{"formula": "zinc-blende GaN", "sg": "F-43m", "xc": "TASK", "computed smallest direct gap [eV]": 2.918, "experimental value": "band gap 3.28 eV (zinc blende, direct)"}
{"formula": "MgSiAsP", "sg": "#24", "xc": "DD-r2SCANH", "computed smallest direct gap [eV]": 2.119}